Computed values

- tetragonal barium chromium copper arsenide BaCrCuAs₂ (space group I-4m2): r2SCAN nearest-neighbour bond length d(Cr–As) 2.47 Å, nearest-neighbour bond length d(Cu–As) 2.47 Å, nearest-neighbour bond length d(Ba–As) 3.47 Å